compound, case, functional, remark, result
amorphous InGaZnO_x (In/Ga/Zn molar ratio 4/1/1), "In atom (neighbours O at 2.10, 2.13, 2.14 and 2.15 Å; H at 1.85 Å; nearest metal In at 3.15 Å; 1.85 Å from the defect) at an O vacancy with one H 2.5 Å away (charge -1; as H on metal; the missing O was bonded to 4 In; the metals nearest to the vacant site are In at 1.9 Å, In at 2.0 Å, In at 2.0 Å, In at 2.4 Å and In at 3.7 Å)", LAK ΔSCF on r2SCAN geometries, "not checked against measurements; a learned potential made the glass; the structure isn't a minimum in HSE06; it may ionize in a larger cell; metals trap two of the electrons, and in HSE06 such forms are almost never as stable as charge +1; includes a lasting rearrangement of the glass; without the cell's charged background, about 0.2 eV higher per unit of positive charge", indium 3d core-level binding energy minus its mean value in the film without defects 0.00 eV
amorphous In-Ga oxide (In:Ga = 1:2), metal with a share of the trapped electrons at an O vacancy (charge 0), r2SCAN ΔSCF, not checked against measurements; a learned potential made the glass; some sites may ionize in a larger cell; some sites include a lasting rearrangement of the glass, average In 3d chemical shift at 25 indium sites from the mean indium binding energy in the defect-free film -0.32 eV; In 3d XPS binding-energy shift from the element's average in the defect-free film (lowest of 25 sites occupied by In) -1.12 eV; In 3d BE shift vs. the defect-free film's In mean (highest of 25 sites occupied by In) 0.03 eV; In 3d ΔBE spread (1σ over the 25 selected sites that are In) 0.31 eV; In 3d ⟨ΔEb⟩ over the 5 sites with bonds to 3 O (zero at the mean In binding energy of the film without defects) -0.10 eV; In 3d ⟨ΔEb⟩ over the 14 sites with bonds to 4 O (zero at the mean In binding energy of the film without defects) -0.39 eV
amorphous InGaZnO_x (In/Ga/Zn molar ratio 3/1/2), nearest metal to an H on metal at an O vacancy holding two H (charge +2), LAK ΔSCF on r2SCAN geometries, "not checked against measurements; a learned potential made the glass; without the cell's charged background, about 0.2 eV higher per unit of positive charge; some sites include a lasting rearrangement of the glass", average In 3d chemical shift at 4 indium sites from the mean indium binding energy in the defect-free film 0.25 eV; In 3d XPS binding-energy shift from the element's average in the defect-free film (lowest of 4 sites occupied by In) -0.10 eV; In 3d BE shift vs. the defect-free film's In mean (highest of 4 sites occupied by In) 0.53 eV
low-density amorphous InGaZnO₄ (5.53 g/cm³), metal with a share of the trapped electrons at an O vacancy holding one H (charge -1; with two electrons trapped on metals), r2SCAN ΔSCF, "not checked against measurements; a learned potential made the glass; without the cell's charged background, about 0.2 eV higher per unit of positive charge; some sites may ionize in a larger cell; some sites aren't minima in HSE06; some sites include a lasting rearrangement of the glass; most sites are probably less stable than at charge +1", "average In 3d chemical shift at 32 indium sites from the mean indium binding energy in the defect-free film -0.39 eV; In 3d XPS binding-energy shift from the element's average in the defect-free film (lowest of 32 sites occupied by In) -1.20 eV; In 3d BE shift vs. the defect-free film's In mean (highest of 32 sites occupied by In) 0.07 eV; In 3d ⟨ΔEb⟩ over the 12 sites with bonds to 3 O (zero at the mean In binding energy of the film without defects) -0.35 eV; In 3d ⟨ΔEb⟩ over the 13 sites with bonds to 4 O (zero at the mean In binding energy of the film without defects) -0.45 eV; relative In 3d binding energy (In mean in the defect-free film set to zero), mean across the 3 sites with 4 O + 1 H coordination -0.46 eV"
amorphous InGaZnO_x (In/Ga/Zn molar ratio 2/1/3), "In atom (with a share of the trapped electrons; neighbours O at 2.12, 2.14, 2.14 and 2.25 Å; nearest metal In at 3.18 Å; 2.01 Å from the defect) at an O vacancy (charge 0; the missing O was bonded to 3 In; nearest metals In at 1.9 Å, In at 2.0 Å, In at 2.6 Å, Ga at 2.7 Å and Ga at 3.2 Å)", HSE06 ΔSCF on r2SCAN geometries, not checked against measurements; a learned potential made the glass, indium 3d core-level binding energy minus its mean value in the film without defects -0.64 eV
non-crystalline In-Ga oxide of metal composition In:Ga = 3:1, "In atom (with a share of the trapped electrons; neighbours O at 2.10, 2.15 and 2.21 Å; nearest metal In at 3.07 Å; 2.59 Å from the defect) at interstitial H (charge -1; as a hydroxyl; nearest metals In at 2.6 Å, In at 2.6 Å, In at 2.9 Å, In at 3.2 Å and In at 3.5 Å)", LAK ΔSCF on r2SCAN geometries, "not checked against measurements; a learned potential made the glass; metals trap two of the electrons, and in HSE06 such forms are almost never as stable as charge +1; without the cell's charged background, about 0.2 eV higher per unit of positive charge", indium 3d core-level binding energy minus its mean value in the film without defects 0.11 eV
amorphous In-Ga-Zn oxide (In:Ga:Zn = 2:3:1), "In atom (with a share of the trapped electrons; neighbours O at 2.09, 2.24 and 2.26 Å; nearest metal Zn at 2.54 Å; 1.81 Å from the defect) at an O vacancy (charge 0; the missing O was bonded to 2 In, 1 Ga and 1 Zn; nearest metals Zn at 1.4 Å, In at 1.8 Å, In at 2.3 Å, Ga at 2.7 Å and Ga at 3.8 Å)", HSE06 ΔSCF on r2SCAN geometries, not checked against measurements; a learned potential made the glass, indium 3d core-level binding energy minus its mean value in the film without defects -0.44 eV